hexagonal Hf3Al3C5(0001) on a monoclinic TiS3(001) substrate was studied in r2SCAN+rVV10 (remark: this method failed a lab check: work of separation), where its work of separation equals 2.15 J/m².

Within r2SCAN+rVV10, monoclinic TaAs2(100) on a trigonal La2O2S(0001) substrate (remark: this method failed a lab check: work of separation) is found to have a work of separation of 1.36 J/m².

Within r2SCAN+rVV10, rhombohedral MgTiO3(0001) on a rhombohedral Ga2O3(0001) substrate is found to have a work of separation of 2.81 J/m², a shortest interatomic distance across the interface of 2.07 Å and an interface dipole (ID) of -2.11 eV.

Within r2SCAN+rVV10, Fm-3m CoSi2(111) on P63/mmc Hf(0001) is found to have a work of separation of 4.10 J/m², a shortest interatomic distance across the interface of 2.54 Å and a work function difference (CoSi2 minus Hf) of 0.58 eV.